Calculated properties

formula	space group	case	theory	result
tetragonal silver(I) chloride	No. 136	(110) facet, film 22.5 angstroms in thickness	DFT-PBEsol	average nearest-neighbor distance 2.485 Å; height difference between the highest and lowest nuclei in the film 18.81 Å; minimum distance between any two atoms 2.364 Å
Au3CuIn2Sn6	P-3m1	(10-10) surface, 11.4 Å film	DFT (r2SCAN)	average nearest-neighbor distance 2.766 Å; height difference between the highest and lowest nuclei in the film 10.15 Å; minimum distance between any two atoms 2.653 Å
trigonal Bi1 Cs1 F6 Hg1	No. 149	(11-20) facet, film 9.4 angstroms in thickness	DFT (r2SCAN)	average nearest-neighbor distance 2.224 Å; height difference between the highest and lowest nuclei in the film 8.272 Å; minimum distance between any two atoms 2.003 Å
MoPd5	-	(10-10) film, about 8 Å thick ({11-20} on the underlying hexagonal axes), with Ag for the outermost Pd	DFT-PBEsol	average nearest-neighbor distance 2.661 Å; separation of the outermost nuclei along the surface normal 7.156 Å; nearest-neighbour distance from a substitution site to the rest of the slab 2.672 Å
zircon-type yttrium chromate(V)	-	(110) facet, film 5.0 angstroms in thickness	DFT (r2SCAN)	average nearest-neighbor distance 1.794 Å; height difference between the highest and lowest nuclei in the film 4.485 Å; minimum distance between any two atoms 1.672 Å
orthorhombic In3 Sc1 Zr2	No. 65	(100) facet, film 8.8 angstroms in thickness	DFT (r2SCAN)	average nearest-neighbor distance 3.072 Å; height difference between the highest and lowest nuclei in the film 6.843 Å; minimum distance between any two atoms 3.046 Å
tetragonal Ag1 In2 Na1 Te4	No. 121	(100) facet, film 9.6 angstroms in thickness	hybrid DFT (HSE06)	average nearest-neighbor distance 2.767 Å; height difference between the highest and lowest nuclei in the film 9.950 Å; minimum distance between any two atoms 2.617 Å
rhombohedral Mo3 Ta2	No. 166	(0001) facet, film 4.6 angstroms in thickness	DFT (r2SCAN)	average nearest-neighbor distance 2.521 Å; height difference between the highest and lowest nuclei in the film 3.282 Å; minimum distance between any two atoms 2.467 Å